Computed values

Crystal & Symmetry & System & Method & Remark & Result \\
\hline
Mo2C & Pbcn, no. 60 & r2SCAN cell and atomic positions, with b > c > a & LAK & - & ballistic conductance per unit area across the (001) plane 0.751 ×10¹⁵ S/m²; ballistic conductance per unit area across the (100) plane 0.735 ×10¹⁵ S/m²; ballistic conductance per unit area across the (010) plane 0.582 ×10¹⁵ S/m²; ballistic conductance per unit area across the (110) plane 0.699 ×10¹⁵ S/m²; ballistic conductance per unit area across the (101) plane 0.756 ×10¹⁵ S/m²; ballistic conductance per unit area across the (011) plane 0.694 ×10¹⁵ S/m² \\
RbAu4In2 & I4/mcm, no. 140 & r2SCAN lattice parameters and atomic positions & HSE06 hybrid DFT & - & ballistic conductance per unit area across the (001) plane 0.507 ×10¹⁵ S/m²; ballistic conductance per unit area across the (100) plane 0.288 ×10¹⁵ S/m²; ballistic conductance per unit area across the (110) plane 0.276 ×10¹⁵ S/m²; ballistic conductance per unit area across the (101) plane 0.424 ×10¹⁵ S/m²; ballistic conductance per unit area across the (111) plane 0.392 ×10¹⁵ S/m² \\
KNb4O5F & P4/mmm, no. 123 & r2SCAN lattice parameters and atomic positions & LAK & - & ballistic conductance per unit area across the (001) plane 0.0653 ×10¹⁵ S/m²; ballistic conductance per unit area across the (100) plane 0.253 ×10¹⁵ S/m²; ballistic conductance per unit area across the (110) plane 0.222 ×10¹⁵ S/m²; ballistic conductance per unit area across the (101) plane 0.227 ×10¹⁵ S/m²; ballistic conductance per unit area across the (111) plane 0.212 ×10¹⁵ S/m² \\
ZrNi2Al5 & I4/mmm, no. 139 & - & LAK & not checked against measurements & ballistic conductance per unit area across the (001) plane 0.289 ×10¹⁵ S/m²; ballistic conductance per unit area across the (100) plane 0.513 ×10¹⁵ S/m²; ballistic conductance per unit area across the (110) plane 0.516 ×10¹⁵ S/m²; ballistic conductance per unit area across the (101) plane 0.499 ×10¹⁵ S/m²; ballistic conductance per unit area across the (111) plane 0.509 ×10¹⁵ S/m²; direction-averaged specific Sharvin conductance 0.444 ×10¹⁵ S/m² \\
Li4Sr3Sb4 & Immm, no. 71 & structure optimized with r2SCAN, axes chosen so that c > b > a & LAK & without dispersion, so weakly bound layers or chains may lie too far apart; its Fermi surface is small, so slight doping could change this greatly & ballistic conductance per unit area across the (001) plane 0.0101 ×10¹⁵ S/m²; ballistic conductance per unit area across the (100) plane 0.0267 ×10¹⁵ S/m²; ballistic conductance per unit area across the (010) plane 0.0478 ×10¹⁵ S/m²; ballistic conductance per unit area across the (110) plane 0.0350 ×10¹⁵ S/m²; ballistic conductance per unit area across the (101) plane 0.0257 ×10¹⁵ S/m²; ballistic conductance per unit area across the (011) plane 0.0434 ×10¹⁵ S/m² \\
Ag2BiO3 & Pnna, no. 52 & structure optimized with r2SCAN, axes chosen so that c > b > a & r2SCAN + SOC & its Fermi surface is small, so slight doping could change this greatly & ballistic conductance per unit area across the (111) plane 0.0396 ×10¹⁵ S/m² \\
ZrIr & Cmcm & r2SCAN structure, axes a < c < b & LAK & - & ballistic conductance per unit area across the (111) plane 0.546 ×10¹⁵ S/m² \\
Ti2Cd & I4/mmm, no. 139 & r2SCAN lattice parameters and atomic positions & DFT (PBEsol) & - & ballistic conductance per unit area across the (001) plane 0.283 ×10¹⁵ S/m²; ballistic conductance per unit area across the (100) plane 0.439 ×10¹⁵ S/m²; ballistic conductance per unit area across the (110) plane 0.468 ×10¹⁵ S/m²; ballistic conductance per unit area across the (101) plane 0.436 ×10¹⁵ S/m²; ballistic conductance per unit area across the (111) plane 0.468 ×10¹⁵ S/m² \\
MgNi2P & Pnma, no. 62 & r²SCAN geometry, cell setting with c < b < a & HSE06 hybrid DFT & - & ballistic conductance per unit area across the (001) plane 0.308 ×10¹⁵ S/m²; ballistic conductance per unit area across the (100) plane 0.201 ×10¹⁵ S/m²; ballistic conductance per unit area across the (010) plane 0.312 ×10¹⁵ S/m²; ballistic conductance per unit area across the (110) plane 0.263 ×10¹⁵ S/m²; ballistic conductance per unit area across the (101) plane 0.291 ×10¹⁵ S/m²; ballistic conductance per unit area across the (011) plane 0.331 ×10¹⁵ S/m² \\
L10 PtZn & - & r2SCAN lattice parameters and atomic positions & LAK & - & ballistic conductance per unit area across the (001) plane 0.848 ×10¹⁵ S/m²; ballistic conductance per unit area across the (100) plane 0.664 ×10¹⁵ S/m²; ballistic conductance per unit area across the (110) plane 0.613 ×10¹⁵ S/m²; ballistic conductance per unit area across the (101) plane 0.721 ×10¹⁵ S/m²; ballistic conductance per unit area across the (111) plane 0.679 ×10¹⁵ S/m² \\
CrB-type ScSi & - & - & DFT (PBEsol) & not checked against measurements & ballistic conductance per unit area across the (111) plane 0.625 ×10¹⁵ S/m²; direction-averaged specific Sharvin conductance 0.518 ×10¹⁵ S/m² \\
BaAlGe & P-6m2 & r2SCAN structure & LAK & the lattice has imaginary phonons at 295 K in one or more functionals & ballistic conductance per unit area across the (0001) plane 0.212 ×10¹⁵ S/m²; ballistic conductance per unit area across the (10-10) plane 0.368 ×10¹⁵ S/m²; ballistic conductance per unit area across the (11-20) plane 0.363 ×10¹⁵ S/m²; ballistic conductance per unit area across the (10-11) plane 0.327 ×10¹⁵ S/m² \\
bcc V & - & - & TASK & not checked against measurements & ballistic conductance per unit area across the (001) plane 2.16 ×10¹⁵ S/m²; ballistic conductance per unit area across the (110) plane 2.07 ×10¹⁵ S/m²; ballistic conductance per unit area across the (111) plane 2.07 ×10¹⁵ S/m²; direction-averaged specific Sharvin conductance 2.10 ×10¹⁵ S/m² \\
ScRh3 & Pm-3m, no. 221 & r2SCAN lattice parameters and atomic positions & HSE06 hybrid DFT & - & ballistic conductance per unit area across the (001) plane 0.964 ×10¹⁵ S/m²; ballistic conductance per unit area across the (110) plane 0.948 ×10¹⁵ S/m²; ballistic conductance per unit area across the (111) plane 0.958 ×10¹⁵ S/m² \\
Ni2Ga3 & P-3m1, no. 164 & - & DFT (PBEsol) & not checked against measurements & ballistic conductance per unit area across the (0001) plane 0.479 ×10¹⁵ S/m²; ballistic conductance per unit area across the (10-10) plane 0.626 ×10¹⁵ S/m²; ballistic conductance per unit area across the (11-20) plane 0.614 ×10¹⁵ S/m²; ballistic conductance per unit area across the (10-11) plane 0.597 ×10¹⁵ S/m²; direction-averaged specific Sharvin conductance 0.583 ×10¹⁵ S/m² \\
antifluorite Rh2P & - & r2SCAN lattice parameters and atomic positions & r2SCAN + SOC & - & ballistic conductance per unit area across the (001) plane 0.798 ×10¹⁵ S/m²; ballistic conductance per unit area across the (110) plane 0.766 ×10¹⁵ S/m²; ballistic conductance per unit area across the (111) plane 0.778 ×10¹⁵ S/m² \\